2H-WS2 (space group P63/mmc), Ni on W's site
functional: r2SCAN+rVV10 with HSE06 band edges
remark: a lower state may be missing; such peaks were too low in GaN; this method missed its lab check on levels
emission peak energy for radiative electron capture in charge state 0: 0.82 eV

hexagonal GaN (P63mc) in which Be substitutes for 1.39% of the Ga (dopant concentration 6.1×10²⁰ cm⁻³), neutral dopants in a periodic supercell, undoped r2SCAN lattice parameters
functional: r²SCAN
remark: the same calculation in HSE06 missed its lab check
effect of spin-orbit interaction on the optical effective mass m*_opt (pure host, rigid bands, equal hole count): 0.0 %

dissociation of adsorbed SiH2I2 into adsorbed SiHI2 and an adsorbed H atom on Si-terminated IrSi(011) (axes b < a < c)
functional: rev-vdW-DF2
remark: this method missed its lab check; it probably has a faster way to split
forward barrier E_a,fwd, referenced to the adsorbed reactant: 0.02 eV
transition-state energy referenced to the vapour-phase reactant: -0.73 eV

unsupported (010) nanosheet comprising 6 cationic layers of orthorhombic Pca21-Hf0.5Zr0.5O2, spontaneous polarization along c, Hf and Zr on alternating atomic planes, 2:1 Cl-for-O exchange, 1 O replaced per 27 Å² of each surface
functional: r2SCAN+rVV10
remark: not checked against measurements
⟨d_M–Cl⟩ for surface μ_2-Cl: 2.61 angstrom
Bader partial charge averaged over surface chlorine atoms bridging 2 cations: -0.64 e
⟨d_M–O⟩ for surface μ_2-O: 1.91 angstrom
Bader partial charge averaged over surface oxygen atoms bridging 2 cations: -1.14 e
⟨d_M–O⟩ for surface μ_4-O: 2.18 angstrom
Bader partial charge averaged over surface oxygen atoms bridging 4 cations: -1.36 e

amorphous SiOCN with 11 at.% H (Si40O40N18C10H14 model), reaction Si-N + NH3 → Si-NH2 + H-N of one molecule with one Si-N bond, attack on one representative Si center with 2 O, 1 N and 1 C neighbors, breaking its 1.73 Å bond to the N that bridges 3 Si at 116° and 118° to that bond
functional: PBE0-D3(BJ) on r2SCAN+rVV10 geometries
remark: the glass is a bond-switching model; the attacked bond doesn't fully break
calculated cell bandgap at the Γ point after the reaction: 5.91 eV

gaseous Mo(NMe2)3, name: tris(dimethylamido)molybdenum
functional: B2GP-PLYP-D3(BJ)//ωB97X-D3(BJ)
electronic spin-state splitting E_doublet − E_quartet: 0.42 eV

amorphous HfO2 with 6.7 OH groups/nm², C atom (bonded to 3 H and Ga; one of 3 alike) of intact adsorbed GaMe3, surface coverage 0.84 nm⁻²
functional: PBEsol ΔSCF on r2SCAN+rVV10 geometries
remark: its lab check passed, but had no case like this; one small patch, and a learned potential made the glass
C 1s XPS peak position on a binding-energy scale zeroed at the adsorbate-free surface's vacuum level and calibrated with one measured line: 287.52 eV

elemental ruthenium (Ru) (space group P63/mmc, #194), cleavage through a sheet of Li on Ru sites in the (0001) plane, lithium sheet concentration 3.95/nm², equivalent to 1 in every 4 primitive planar cells, neutral supercell, split at an interlayer distance of 2.13 Å
functional: r²SCAN
remark: not checked against measurements
change in rigid work of separation per Li atom relative to the pure crystal: -1.16 eV
σ_max of the rigid traction–separation curve: 34.0 GPa
peak traction change Δσ_max/σ_max,0 relative to the pure crystal: -14.1 %

gas-phase dissociative ionization e⁻ + SiEt(NMe2)3 → Si(NMe2)3 + C2H5⁺ + 2 e⁻
functional: ωB97M-V//ωB97X-D3(BJ)
remark: not checked against measurements
thermochemical reaction threshold ΔE(0 K): 11.83 eV

Cu2O(100) with 5.6 bridging OH per nm² (a model of copper's native oxide) versus amorphous SiO2 with 4.1 OH per nm², initial uptake of tetrakis(ethylmethylamido)hafnium with no inhibitor, precursor at 10 Pa
functional: transition-state theory on r2SCAN+rVV10 (no better than guessing on published processes)
remark: this method missed its lab check on sticking probabilities; first steps on ideal surfaces, not a film's selectivity; one patch of a glass that a learned potential made; the slab has a lower form; this approach missed its lab check on selectivity; uptake on SiO2 may be too high; uptake on oxidised Cu may be too high
log10 of the uptake rate on oxidised Cu over that on SiO2 at 150 °C: 0.0
log10 of the uptake rate on oxidised Cu over that on SiO2 at 250 °C: 0.0
log10 of the uptake rate on oxidised Cu over that on SiO2 at 350 °C: 0.0

(100) surface of Si0.5Ge0.5 with each dimer capped by OH at silicon and H at germanium, the groups alternating sides along the row, surface O atom (bonded to Si, and to Hf of the adsorbate; level with the adsorbate-free surface's top heavy atom) beside the adsorbed product of the step O-H* + HfCl4 → O-HfCl3* + HCl, surface coverage 0.82 nm⁻²
functional: r2SCAN on r2SCAN+rVV10 geometries
remark: one random arrangement of the alloy; the product may have lower forms
net Bader charge of the oxygen atom in the ground state: -1.41 e
Bader atomic charge q(O) in the core-hole final state, hole charge counted: -0.84 e

bare Cu(110) surface, surface Cu atom (bonded to 12 Cu; 2.5 Å below the surface's top heavy atom; one of 12 alike)
functional: r2SCAN+rVV10
shortest Cu–Cu bond length: 2.45 angstrom
upper end of the Cu–Cu bond-length range: 2.55 angstrom

reaction RuCl4* + Al* → RuCl3* + AlCl* on Al-terminated RuAl(100)
functional: harmonic transition-state theory on RPBE//rev-vdW-DF2
remark: the saddle is only one stage's, and another may be higher; DFT didn't follow the whole path
log10 k_fwd (s⁻¹ per site, unit coverages) at 200 °C: 6.2
log10 k_fwd (s⁻¹ per site, unit coverages) at 300 °C: 7.3
log10 k_fwd (s⁻¹ per site, unit coverages) at 400 °C: 8.1

AlCl2I adsorbed on Al-terminated γ-TiAl(110)
functional: RPBE//rev-vdW-DF2
remark: the same calculation in rev-vdW-DF2 missed its lab check on binding energies; some starts fell apart, so it may be short-lived
ΔG_ads (harmonic approximation, 200 °C, 10 Pa): 0.10 eV
ΔG_ads (harmonic approximation, 300 °C, 10 Pa): 0.36 eV
ΔG_ads (harmonic approximation, 400 °C, 10 Pa): 0.63 eV

gaseous ZrCl3(NC4H8), name: trichloro(pyrrolidino)zirconium
functional: ωB97M-V//ωB97X-D3(BJ)
N 2p character of the orbital vacated on vertical ionization: 62 %
H 1s character of the orbital vacated on vertical ionization: 11 %
Zr 4d character of the orbital vacated on vertical ionization: 10 %
Cl 3p character of the orbital vacated on vertical ionization: 8 %
C 2p character of the orbital vacated on vertical ionization: 7 %
root-mean-square radius of the orbital emptied on vertical ionisation: 1.7 angstrom

alpha-trisilicon tetranitride, lithium substitutional on silicon (LiSi), Wyckoff position 6c, coordinated by 4 N at an average distance of 1.74 Å
functional: DD-RSH-CAM
remark: this charge state isn't settled
nearest-neighbour Li–N distance, charge state -3: 1.89 angstrom
displacement of Li from the lattice site in charge state -3: 0.05 angstrom

α-aluminum(III) oxide (space group R-3c, #167), zinc–hydrogen complex (Zn_{Al}–H_{i}), charge state 0
functional: r²SCAN
atoms-in-molecules (AIM) charge of one oxygen atom 1.5 Å from the defect's center: -1.54 e
atoms-in-molecules (AIM) charge of one oxygen atom 1.6 Å from the defect's center: -1.58 e
atoms-in-molecules (AIM) charge of one oxygen atom 2.1 Å from the defect's center: -1.58 e
atoms-in-molecules (AIM) charge of one oxygen atom 2.2 Å from the defect's center: -1.64 e
atoms-in-molecules (AIM) charge of one aluminum atom 2.5 Å from the defect's center: 2.52 e
atoms-in-molecules (AIM) charge of one oxygen atom 2.5 Å from the defect's center: -1.63 e

gas-phase reaction SiH3(NMe2) → SiH3 + NMe2
functional: a collision-limit estimate on PBE0-D3(BJ)
remark: not checked against measurements
log10 of the upper limit to the high-pressure-limit rate constant (s⁻¹) at 200 °C: -20.3
log10 of the upper limit to the high-pressure-limit rate constant (s⁻¹) at 300 °C: -13.5
log10 of the upper limit to the high-pressure-limit rate constant (s⁻¹) at 400 °C: -8.8

Pd2Si (space group P-62m), (10-11) surface, outer planes as cut: Si/Pd/Pd/Pd at depths of 0.0/0.2/0.7/1.0 Å
functional: r2SCAN+rVV10//rev-vdW-DF2
remark: not checked against measurements
electron work function: 4.7 eV
expt.: Pd2Si (P-62m): work function = 5.1 eV

non-crystalline SiC hydrogenated to 42 at.% H (cell formula Si40C44H60), reaction Si-C + H2O → Si-OH + H-C of one molecule with one Si-C bond, at one 1.88 Å bond picked as typical, with the attacked Si bonded to 4 C, and the leaving C to 2 H and 2 Si at angles of 107°, 108° and 111° to the bond, before the molecule comes
functional: r2SCAN+rVV10
remark: the glass is a bond-switching model
partial charge of the attacked silicon from Bader analysis: 2.72 e
leaving C Bader charge: -1.46 e

gaseous GaMe2(CH2Ph)⁻, doublet, anion of: (benzyl)dimethylgallium
functional: ωB97X-D3(BJ)
stockholder (Hirshfeld) charge on Ga: 0.08 e
Hirshfeld fragment charge per coordinated methyl group: -0.32 e
Hirshfeld charge on the benzyl ligand: -0.44 e
Hirshfeld atomic spin population of gallium: 0.71
unpaired spin population on each methyl ligand from Hirshfeld analysis: 0.09
Hirshfeld spin population on the benzyl ligand: 0.11

one added water molecule (whole or as two hydroxyls) in amorphous In-Zn oxide (In:Zn = 1:2), at a site beside a void where it rests at charge 0 as two hydroxyls, with O bonded to Zn at 2.07 Å, Zn at 2.09 Å, In at 2.19 Å, and O bonded to Zn at 2.17 Å, In at 2.20 Å, Zn at 2.21 Å, Fermi level at the conduction band minimum, against water vapour
functional: r²SCAN
remark: a learned potential made the glass; not checked against measurements, and a related check on crystals missed; without dispersion; one site in one model
formation energy of the defect in the 0 charge state: -1.07 eV

disilicon dinitride oxide (Si2N2O) (space group Cmc21, #36), oxygen–vacancy complex (ON–VSi), charge -2, spin 1/2, about C1 symmetry, nucleus: N with 2 Si at 1.66 Å, with the most spin
functional: HSE
site-projected net spin of p character (PAW sphere): 0.452 electrons

electron-impact polar dissociation of Bi(SiH3) gas to SiH3⁻ + Bi⁺
functional: r2SCAN-D4//ωB97X-D3(BJ)
remark: not checked against measurements; an atom's spin-orbit lowering may be too small
thermochemical reaction threshold ΔE(0 K): 8.15 eV